Simulation summary

With SCAN, we obtain for ordered PbZr0.5Ti0.5O3 (#107) ((001) in-plane biaxial strain of -2%) a hole conductivity effective mass (directional harmonic mean) of 0.499 m_0.
With DFT-PBE, we obtain for Pd3Au3Sn2 (R-3m) (on the lattice of Co3Au3Sn2) (remark: doubtful: it relaxed to a cell whose proportions differ from the given one's by over 8%) a mean density of states in a window of roughly ±0.2 eV centred on E_F of 0.328 states/eV per atom.